Simulation summary

formula; case; theory; remark; result
gas-phase dissociative ionization e⁻ + AgCl(PMe3) → AgCl + PMe3⁺ + 2 e⁻; -; r2SCAN-D4//ωB97X-D3(BJ); not checked against measurements; thermochemical threshold at 0 K 9.57 eV
tetragonal HfO2 in P42/nmc with Gd at 6.25% and Ce at 3.12% of the cation sites and O vacancies at 1.56% of the O sites for charge neutrality; zero stress, one Hf29Gd2CeO63 special quasirandom structure (SQS); HSE06; "the same calculation in r2SCAN+rVV10 missed its lab check; the tetragonal cell is distorted, and is tetragonal only on average; the cell is held, and may deform if free; linear only in small fields"; "mean static k value at fixed strain 37.8; lowest principal static dielectric constant at constant strain 20.1; intermediate principal value of the clamped static dielectric tensor 38.8; highest principal component of the static clamped-strain permittivity 54.3"
the aqueous cleavage of the Si-O bond of SiH-O at a corner of the cage Si4O6, whose other corners bear H (a cluster model of hydrogen silsesquioxane) by HF with H3O⁺; 3 further explicit waters, etchant at 1 mol/L, its parts already together, associative path; LC-ωPBE-D3(BJ)/SMD//B3LYP-D4; "this method missed its lab check; in ωB97M-V/SMD it lies below a neighboring minimum, so is no barrier from that side"; free energy of the second transition state (Si–O bond breaking and 2 hydrogen transfers) with respect to the isolated reactants at 25 °C 33.6 kJ/mol
amorphous Ga-Zn-O with Ga:Zn = 1:1; "H atom (neighbours Zn at 2.05 Å (which has 3 O); nearest O at 2.64 and 2.89 Å; H at 0.764 Å) at an O vacancy holding two H (charge +1; as H2; the missing O was bonded to 2 Ga and 2 Zn; nearest metals Ga at 1.9 Å, Zn at 2.4 Å, Zn at 3.0 Å, Zn at 3.0 Å and Ga at 3.1 Å)"; LAK on r2SCAN geometries; "not checked against measurements; a learned potential made the glass; this form is never the stable one in HSE06"; "isotropic hyperfine constant A_iso of ¹H -11.6 MHz; ¹H hyperfine interaction along the principal axis of weakest coupling 2.5 MHz; ¹H hyperfine coupling tensor principal component (intermediate in magnitude) -18.3 MHz; ¹H hyperfine coupling tensor principal component (largest in magnitude) -18.9 MHz"
clean strained-Si (001) surface (2×1, −1.5% in-plane strain); reaction AsH3(g) → AsH2* + H* (dissociative adsorption) at the two atoms of one dimer (bare Si and bare Si), surface cell area 2.29 nm²; r2SCAN+rVV10; not checked against measurements; "adsorption energy before reaction, E(adsorbed) − E(separated) -1.01 eV; E(product) − E(separated reactants) -2.49 eV"
initially clean NiAl(110) after adsorption of 26.0 O atoms per nm²; surface unit cell of 0.92 nm²; r2SCAN+rVV10; a rebuilt layer, which a real surface needn't reach; "mean net atomic charge (Bader) before modification, surface Ni that gains 1 added O neighbors -1.78 e; ⟨q_Bader⟩ after modification, surface Ni coordinated by 1 added O -0.04 e; avg. Ni-Al back bond length, surface before modification, intact bonds, surface Ni with 1 added O 2.458 Å; average length of the unbroken Ni–Al back bonds after surface modification, for surface Ni atoms with 1 added O attached 2.538 Å"
the gas-phase dissociative ionization e⁻ + Ge(tBu)Cl3 → GeCl3⁺ + tBu + 2 e⁻; -; r2SCAN-D4//ωB97X-D3(BJ); not checked against measurements; thermochemical threshold at 0 K 11.36 eV
addition VOCl3(g) + H2O(g) → V(OH)2Cl3(g); -; ωB97X-D3(BJ); -; "molar reaction entropy ΔrS at T = 298 K and p = 1 bar -154.0 J/(mol K); change in zero-point energy on reaction 8.6 kJ/mol"
the aqueous cleavage of the Ga-As bond of Ga(OH)2(H2O)-AsH2 (a cluster model of GaAs) by water; 2 further explicit waters, in pure water, hydrolysis; ωB97M-V/SMD//B3LYP-D4; "this method missed its lab check; the metal has fewer neighbors than in many solids, so may react far more easily than its film; the metal may hold too few waters; ωB97M-V's barriers on metals are below measured ones"; "ΔE‡_elec(gas) contribution to ΔG‡ (25 °C) -40.3 kJ/mol; solvation contribution to the Gibbs free energy of activation (implicit solvent, 25 °C) 69.7 kJ/mol; ZPE contribution to ΔG‡ at 25 °C -1.1 kJ/mol; thermal contribution to the activation enthalpy (excluding zero-point energy) at 25 °C -6.9 kJ/mol; −TΔS‡ at 25 °C 59.2 kJ/mol"
gaseous AlBrI2; at 10 Pa with 100 Pa N2 as the bath gas; unimolecular rate theory on ωB97M(2)//PBE0-D3(BJ); the same calculation in ωB97M-V missed its lab check on main-group rates; "common logarithm of the upper bound to the total one-step unimolecular thermal decomposition rate in s⁻¹ at 100 °C -31.6; common logarithm of the upper bound to the total one-step unimolecular thermal decomposition rate in s⁻¹ at 200 °C -22.3; common logarithm of the upper bound to the total one-step unimolecular thermal decomposition rate in s⁻¹ at 300 °C -16.4; common logarithm of the upper bound to the total one-step unimolecular thermal decomposition rate in s⁻¹ at 400 °C -12.2"
bare, unpassivated (-111) surface of the monoclinic polymorph of ZrO2; C atom (bonded to H and 2 C) of intact adsorbed acetylacetone (enol), adsorption density 0.75 nm⁻²; r2SCAN ΔSCF on r2SCAN+rVV10 geometries; "its lab check passed, but had no case like this; at best metastable, as a reacted form is lower"; carbon 1s ionisation energy referred to the adsorbate-free surface's vacuum level after calibration against a single measured line 288.65 eV
Zr-doped monoclinic (P21/c) HfO2 with 25% of the cation sites substituted, the dopants filling adjacent cation planes in turn, normal to the polar phase's c axis; Hf24Zr8O64 cell at its equilibrium lattice parameters; r2SCAN; not checked against measurements; ΔE vs. Pca2_1 -58.6 meV per formula unit
α-cristobalite SiO2(101) with 4.9 single silanols per nm²; "O atom (in Cl3H2HfO3Zr; bonded to Zr and Hf) of the adsorbed product of the step Hf-O-H* + ZrCl4 → Hf-O-ZrCl3* + HCl (earlier: HfCl4 binds at O-H and loses Cl as HCl, then H2O replaces the grafted group's Cl with OH, releasing HCl (three times)), coverage 0.61 per nm²"; HSE06 ΔSCF on r2SCAN+rVV10 geometries; "its lab check passed, but had no case like this; the product may have lower forms"; "oxygen 1s ionisation energy referred to the adsorbate-free surface's vacuum level after calibration against a single measured line 536.43 eV; O 1s binding energy shift relative to the substrate peak -1.52 eV"
the second transition state in the aqueous cleavage of the Si-H bond of Si(GeH3)2(SiH3)-H (a cluster model of SiGe) by HF; "3 further explicit waters, etchant at 1 mol/L, associative path; at this point: Si-H breaks and H transfer"; B3LYP-D4/C-PCM; -; "Si–H distance to the leaving group 1.836 Å; magnitude of the imaginary vibrational frequency 712 cm⁻¹"
dissociative ionization of gas-phase TeOBr2 by electron impact to give TeOBr⁺ + Br + 2e⁻; -; r2SCAN-D4//ωB97X-D3(BJ); not checked against measurements; thermochemical threshold at 0 K 11.16 eV
gaseous MoO2Cl2(SMe2); name: dichloro(dimethyl sulfide)dioxomolybdenum; ωB97X-D3(BJ); -; "charge on the Mo atom from Hirshfeld population analysis (HPA) 0.80 e; charge on each oxygen atom by Hirshfeld partitioning -0.32 e; minimum Hirshfeld atomic charge q(Cl) -0.24 e; maximum Hirshfeld partial charge among the Cl atoms -0.21 e; Hirshfeld charge on the dimethyl sulfide ligand 0.30 e"
amorphous In-Ga-Zn oxide (In:Ga:Zn = 1:2:1); "O atom (of a hydroxyl; neighbours Ga at 1.90 Å (which has 4 O), Ga at 1.97 Å (5 O); H at 0.971 Å; 0.97 Å from the defect) at interstitial H (charge +1; as a hydroxyl; nearest metals Ga at 2.4 Å, Ga at 2.4 Å, Zn at 2.4 Å, Ga at 2.7 Å and Zn at 2.8 Å), 1 eV broadening, energy scale calibrated to ZnO's measured peak"; LAK with a full core hole on r2SCAN geometries; "such values missed their lab check; a learned potential made the glass"; "O K-edge XANES onset energy at σ = 0.25 Mb 534.27 eV; centroid energy of the O K-edge absorption spectrum between 528 and 548 eV 539.38 eV; X-ray energy at which the O K-edge absorption has its only peak 536.4 eV"
gaseous RhClBr2; name: dibromochlororhodium; r2SCAN-D4//ωB97X-D3(BJ); "not checked against measurements; a ground state's spin is unsure; the ion may have a lower form"; adiabatic ionisation potential (AIP) 8.99 eV
gas-phase ion-pair formation e⁻ + styrene → Ph⁻ + C2H3⁺ + e⁻; -; CCSD(T)//ωB97X-D3(BJ); not checked against measurements; thermochemical threshold at 0 K 12.45 eV
free-standing (001) slab of tetragonal (P42/nmc) Hf0.5Zr0.5O2 with 6 cation layers; alternating Hf/Zr planes, NH replacing O at a coverage of 2 per 26 Å² per side, indexed to a 3.6 × 3.6 × 5.2 Å cell; PBEsol on r2SCAN+rVV10 geometries; "not checked against measurements; it may have no barrier to the lower form; only metastable"; "surface energy (mean of both faces, relative to the crystal and free NH3 and H2O at 0 K) 2.75 J/m^2; formation energy relative to bulk monoclinic P21/c and gas-phase NH3 and H2O at 0 K 839.8 meV per cation; energy of reaction of the bare film with NH3 to release H2O, per O replaced by NH (exothermic if negative) 1.083 eV"
gas-phase [Si(CH3)3(OCH3)···Si(OOH)(OSiH3)3]‡ transition state en route to Si(CH3)3(OOSi(OSiH3)3) + CH3OH; "singlet path; second reactant: a molecular model of a hydroperoxide; surface modeled: silica"; ωB97X-D3(BJ); -; "length of the Si-O bond being cleaved 1.86 Å; Mayer bond order of the breaking Si–O bond 0.67; length of the H-O bond being cleaved 1.58 Å; Mayer bond order of the breaking H–O bond 0.13; length of the forming Si–O bond 2.16 Å; MBO of the forming Si–O bond 0.42"
surface Si vacancy on Si-terminated RhSi(110) (B20 structure); non-reconstructed surface, lowest-γ termination; r2SCAN + transition-state theory with r2SCAN vibrations; this method missed its lab check on pure metals' adatoms; "log10 of the defect diffusion coefficient along [001] in cm²/s at 300 °C -16.9; decimal logarithm of the thickness-weighted surface mass diffusivity δD in cm³/s at 100 °C, [001] direction, in the stoichiometric crystal -42.6; decimal logarithm of the thickness-weighted surface mass diffusivity δD in cm³/s at 300 °C, [001] direction, in the stoichiometric crystal -31.2; decimal logarithm of the thickness-weighted surface mass diffusivity δD in cm³/s at 400 °C, [001] direction, in the stoichiometric crystal -28.1"
amorphous Ga-Zn oxide (Ga:Zn = 2:1); "Ga atom (neighbours O at 1.82, 1.83, 1.83 and 1.85 Å; nearest metal Zn at 3.03 Å; 4.66 Å from the defect) at an O vacancy holding one H (charge 0; as H on metal; the missing O was bonded to 3 Ga; nearest metals Ga at 1.7 Å, Ga at 1.7 Å, Ga at 2.0 Å, Ga at 3.3 Å and Zn at 3.4 Å)"; HSE06 on r2SCAN geometries; "a learned potential made the glass; this form is never the stable one in HSE06"; "integrated s spin density within the atom's PAW sphere 0.002 electrons; atomic p spin population (PAW sphere) 0.002 electrons; d component of the site-projected spin magnetisation (PAW sphere) 0.001 electrons"
nitrogen at the Σ5 (210)[001] symmetric tilt grain boundary in fcc iridium; most stable interstitial segregation site, A = 0.83 nm² per solute atom; r2SCAN; this method missed its lab check; segregation energy relative to an interstitial site in bulk Ir (negative = favorable segregation) -1.22 eV
the reaction Ta(N(CH3)2)(NH2)* → Ta(NH2)* + N(CH3)2* on N-terminated ε-TaN(10-11); -; harmonic transition-state theory on rev-vdW-DF2; this method missed its lab check on barriers; "lg(k_fwd/s⁻¹) at 200 °C 2.0; lg(k_fwd/s⁻¹) at 300 °C 3.9; lg(k_fwd/s⁻¹) at 400 °C 5.2; log10 of the reverse reaction rate per site in s⁻¹ at unit coverages and 300 °C 5.0"
aqueous [Mn(OH)3(H2O)2]⁻; trigonal bipyramidal, sextet; ωB97M-V/SMD//B3LYP-D4 with 12 explicit outer waters; -; mean total outer-water charge ⟨Q_IAO⟩ -0.49 e
gaseous Ti(iPr)Cl3; name: trichloro(isopropyl)titanium; ωB97M-V//ωB97X-D3(BJ); -; "cation relaxation energy (E_relaxed − E_neutral geometry) -0.72 eV; anion energy change on optimisation from the neutral molecule's geometry -0.50 eV"
scission of surface-bound CHCCCHCHC into surface-bound CHCHCCCH and a carbon adatom on the Ni/Si termination of NiSi(111); -; harmonic transition-state theory on r2SCAN+rVV10//rev-vdW-DF2; the same calculation in rev-vdW-DF2 missed its lab check on barriers; "lg(k_fwd/s⁻¹) at 200 °C -1.2; lg(k_fwd/s⁻¹) at 300 °C 1.3; lg(k_fwd/s⁻¹) at 400 °C 3.1"
gaseous Al(iBu); name: isobutylaluminium; ωB97M-V//ωB97X-D3(BJ); -; "Al(3s) character of the hole left by vertical ionisation 32 %; C(2p) character of the hole left by vertical ionisation 29 %; Al(3p) character of the hole left by vertical ionisation 27 %; H(1s) character of the hole left by vertical ionisation 5 %; proportion of the orbital vacated on vertical ionisation lying outside the occupied shells of the free atoms 4 %; RMS radius of the vertically ionized orbital 2.0 Å"
wurtzite ZnO with 25% Cd on the cation sublattice; (0001) film, equibiaxial strain +2%, one SQS realization, cell contents Zn36Cd12O48; r2SCAN+rVV10; -; "volumetric mass density 6.031 g cm⁻³; effective polar phonon frequency normal to the c axis 377 cm⁻¹; effective polar optical phonon frequency parallel to the c axis 332 cm⁻¹"
amorphous HfO2 with 6.7 OH per nm²; "tetrakis(tert-butoxo)hafnium adsorbed on a full inhibitor layer of acetic acid (bound by AcOH + OH* → C2H3O2* + H2O; 6.7 per nm²), 1.19 nm² cell"; ωB97M-V//r2SCAN+rVV10; "not checked against measurements; crowded by its periodic images; one patch of a glass that a learned potential made"; non-dissociative adsorption energy (negative if bound) -1.47 eV
surface reaction CH2C(O)CHCCHC_ads → CHC(O)CHCCHC_ads + H_ads on single-crystal Ru(0001); -; rev-vdW-DF2; -; "C-H separation at the saddle point for the dissociating bond 1.66 Å; magnitude of the imaginary frequency at the transition state in the rigid-slab approximation 850 cm⁻¹; total net Bader charge of the adsorbed species in the TS geometry -1.49 e; ΔE_ZPE‡ for the forward reaction -0.15 eV"